DFT results

| Formula | Symmetry | System | Method | Remark | ²⁹Si a_iso [MHz] | Silicon-29 dipolar hyperfine coupling constant (A∥ − A_iso)/2 [MHz] |
|---|---|---|---|---|---|---|
| 4H-SiC | P63mc | Be on Si's site next to interstitial H, 4H polytype, charge 0, spin 1/2, on the quasi-cubic site of Si, about C1 symmetry, nucleus: Si with 4 C at 1.87 to 1.90 Å, 1.87 Å from the atom with the most spin | r2SCAN on HSE06 geometries | the isotropic part lacks core polarization | 14.3 | -0.84 |